gallium nitride, native Ga interstitial complexed with a substitutional B impurity at the Ga site by r2SCAN => (1+/0) CTL above the VBM 2.40 eV